Calculated properties

[mBEEF] monoclinic ordered In₀.₂₅Ga₀.₇₅As₀.₅Sb₀.₅ (C2, #5), Ti substituting for In, 1 in every 4 substituted (remark: doubtful: it includes the strain energy of another functional's geometry): ΔE_sub = 0.5 eV
[r2SCAN meta-GGA] rhombohedral Al₆C₃N₂ (R3̄m, #166), Nb substituting for Al (next to 1 N), 1 in every 24 substituted: ΔE_sub = 2.0 eV
[GAM] monoclinic VLaO₄ (P2₁/c, #14), Hf substituting for vanadium, 1 in every 4 substituted: ΔE_sub = 0.7 eV
[DFT (PBEsol)] ZrCuSi2 (P4/nmm), Li substituting for Cu, 1 in 8: ΔE_sub = 0.3 eV
[DFT (PBEsol)] A15 PdV₃, Sn substituting for vanadium, 1 in every 24 substituted: ΔE_sub = 0.0 eV
[r²SCAN+D3(BJ)] tetragonal ZnPdYGe₂ (I4̄m2, #119), Sb substituting for Ge, 1 in every 10 substituted (remark: doubtful): ΔE_sub = 0.6 eV
[r²SCAN-L] tetragonal Al₃Ru₂ (I4/mmm, #139), vanadium substituting for Ru, 1 in every 10 substituted (remark: doubtful: it includes the strain energy of another functional's geometry): ΔE_sub = 1.1 eV
[DFT (PBEsol)] orthorhombic ordered Ga₀.₇₅Al₀.₂₅As₀.₈₇₅Sb₀.₁₂₅ (Pmm2, #25), N substituting for As (site 3 of 4), 1 in every 14 substituted: ΔE_sub = 0.6 eV
[WC] rhombohedral V₂Sr₃O₈ (R3̄m, #166), Bi substituting for vanadium, 1 in every 4 substituted (remark: doubtful: it includes the strain energy of another functional's geometry): ΔE_sub = 9.1 eV
[SCAN] tetragonal Al₆MoTi (P4/mmm, #123), Hg substituting for Al (next to 8 Al and 4 Ti), 1 in every 24 substituted (remark: doubtful: it includes the strain energy of another functional's geometry): ΔE_sub = 0.9 eV
[r2SCAN meta-GGA] rhombohedral ordered Hf₁.₅Zr₀.₅CN (R3m, #160), Si substituting for C (next to 3 Hf and 3 Zr), 1 in every 8 substituted: ΔE_sub = 4.2 eV
[HSE06 hybrid DFT] orthorhombic Pd₄Sr₂GeAs₃ (C222, #21), Ba substituting for Sr, 1 in every 6 substituted (remark: doubtful: it includes the strain energy of another functional's geometry): ΔE_sub = 0.0 eV
[DFT (PBEsol)] trigonal SnThI₆ (P3̄1c, #163), Sc substituting for Th, 1 in every 4 substituted: ΔE_sub = 1.3 eV
[r2SCAN meta-GGA] orthorhombic Al₃NbTi₂ (Cmmm, #65), In substituting for Al (next to 4 Al, 2 Nb and 6 Ti), 1 in every 18 substituted: ΔE_sub = 0.6 eV
[DFT (PBEsol)] Ta3Ni (Pm-3n), Au substituting for Ni, 1 in 8: ΔE_sub = 0.1 eV
[r²SCAN+rVV10] triclinic Pt₄SnS₁₀ (P1̄, #2), Fe substituting for Pt (site 2 of 2), 1 in every 8 substituted (remark: doubtful): ΔE_sub = 0.6 eV
[r2SCAN meta-GGA] monoclinic Au₃TlO₆ (C2/m, #12), Pb substituting for Au (site 2 of 2), 1 in every 9 substituted (remark: doubtful: it includes the strain energy of another functional's geometry): ΔE_sub = -0.9 eV
[DFT (PBEsol)] monoclinic Al₅Cu₇Zr (Cm, #8), Cd substituting for Al (next to 5 Al, 8 Cu and 1 Zr), 1 in every 10 substituted: ΔE_sub = 0.9 eV
[WC] orthorhombic SnCuMgS₄ (Imma, #74), Zn substituting for Mg, 1 in every 4 substituted (remark: doubtful: it includes the strain energy of another functional's geometry): ΔE_sub = 1.5 eV
[mBEEF] tetragonal Al₆AgSr (P4/mmm, #123), Cu substituting for Ag, 1 in every 4 substituted (remark: doubtful: it includes the strain energy of another functional's geometry): ΔE_sub = -0.2 eV
[PET-OMat-S (machine-learned potential)] anti-bixbyite Mg₃N₂, Fe substituting for Mg, 1 in every 24 substituted: ΔE_sub = 2.2 eV
[WC] monoclinic Ti₂K₂O₅ (C2/m, #12), S substituting for O (next to 1 Ti), 1 in every 20 substituted (remark: doubtful: it includes the strain energy of another functional's geometry): ΔE_sub = 2.6 eV
[WC] FeSi-type RuSi (P213), Zn substituting for Si, 1 in 16 (remark: doubtful: it includes the strain energy of another functional's geometry): ΔE_sub = 1.4 eV
[r²SCAN+rVV10] tetragonal CrMo₄Ta₃ (P4/mmm, #123), Fe substituting for Cr, 1 in every 4 substituted: ΔE_sub = 0.2 eV
[vdW-DF2] rhombohedral CaC₆, La substituting for Ca, 1 in every 8 substituted (remark: doubtful: it includes the strain energy of another functional's geometry): ΔE_sub = 0.0 eV
[PET-OMAD-S (machine-learned potential)] Mo5B2P (Fmmm), Ga substituting for B, 1 in 8: ΔE_sub = 2.3 eV
[MS0] Si4CGe3 (I-42m), P substituting for C, 1 in 8 (remark: doubtful: it includes the strain energy of another functional's geometry): ΔE_sub = -0.4 eV
[HSE06+D3(BJ)] trigonal Nb₂CSSe (P3m1, #156), Si substituting for C, 1 in every 7 substituted: ΔE_sub = 2.4 eV
[PET-MAD-S 1.6 (machine-learned potential)] tetragonal GaNi₄Sc₂Ge₃ (P4̄m2, #115), Zn substituting for Ga, 1 in every 4 substituted: ΔE_sub = 0.4 eV
[mBEEF] tetragonal Ni₅GeSi (P4/mmm, #123), Bi substituting for Ge, 1 in every 4 substituted (remark: doubtful: it includes the strain energy of another functional's geometry): ΔE_sub = 1.9 eV
[DFT (PBEsol)] tetragonal NbLaNaKO₅ (P4/nmm, #129), Hf substituting for Nb, 1 in every 4 substituted: ΔE_sub = 1.3 eV
[HSE06 hybrid DFT] tetragonal Ga₃ZnAu₄La₂ (P4̄m2, #115), Cd substituting for Ga (5-fold site), 1 in every 12 substituted (remark: doubtful): ΔE_sub = 0.7 eV